Formula & Case & Theory & Remark & Result \\
\hline
hydroxylated α-cristobalite SiO2(101) (single silanols, 4.9 OH/nm²) & Cl atom (in BClH2N; bonded to B) of the adsorbed product of the step O-BCl2* + NH3 → O-BCl(NH2)* + HCl (earlier: BCl3 binds at O-H and loses Cl as HCl), areal coverage of 0.61 per square nanometer & HSE06 ΔSCF on r2SCAN+rVV10 geometries & its lab check passed, but had no case like this; the product may have lower forms & binding energy E_b of the chlorine 2p3/2 level with respect to the vacuum level of the surface without adsorbates (calibrated to one measured line) 205.84 eV \\
Ru(0001)-p(2×2)-O (θ = 1/4, hcp sites) & Cl atom (bonded to Si) of intact adsorbed SiH2Cl2, areal coverage of 0.99 per square nanometer & PBEsol ΔSCF on r2SCAN+rVV10 geometries & its lab check passed, but had no case like this; at best metastable, as a reacted form is lower; the hole is probably overscreened in this small cell; a charge-transfer final state, so the main line may lie higher & E_B(Cl 2p3/2) (E_F = 0, calibrated to one experimental line) 200.00 eV \\